First-principles data

| compound | symmetry | system | method | remark | binding energy (positive for attraction) [eV] |
|---|---|---|---|---|---|
| cubic Rh | Fm-3m, no. 225 | substitutional-interstitial Ti-H pair (Ti on the Rh site), 108-site supercell, pair separation 4.27 Å, 1 common host neighbor, H coordinated by 6 Rh | RPBE on rescaled r2SCAN geometries | not checked against measurements | 0.017 |
| hexagonal Ru | P6_3/mmc, no. 194 | Mn_Ru–Mn_Ru defect pair, 96-site cell, d = 3.78 Å (sites 3.79 Å apart), 4 host neighbours in common, FM-aligned moments | r²SCAN | this method missed its lab check on indium's pairs in Cu and Ag; the functionals find different magnetic states; this functional magnetizes the host in some of these cells, perhaps spuriously | 0.025 |